Compound  Symmetry  Case  Theory  Result
rock-salt lanthanum monoxide  -  -  r²SCAN  r2SCAN work of adhesion to Al(001) 1.61 J/m2; γ_int with Al(001) (r2SCAN) 0.33 J/m2; r2SCAN wetting ratio with Al(001) 0.75
monoclinic Eu1 Os1 Si2  P2_1/m, No. 11  partner: Al(001), face: (0 0 1)  r²SCAN  r2SCAN work of adhesion to Al(001) 2.01 J/m2; r2SCAN wetting ratio with Al(001) 0.938; γ_int with Al(001) (r2SCAN) 0.37 J/m2
Ba2YNbO6  Fm-3m  -  r²SCAN  r2SCAN work of adhesion to Al(001) 0.72 J/m2; r2SCAN wetting ratio with Al(001) 0.34
trirutile nickel antimonate  -  partner: Al(001), face: (1 1 0)  r²SCAN  r2SCAN work of adhesion to Al(001) 1.93 J/m2; r2SCAN wetting ratio with Al(001) 0.90; γ_int with Al(001) (r2SCAN) 0.50 J/m2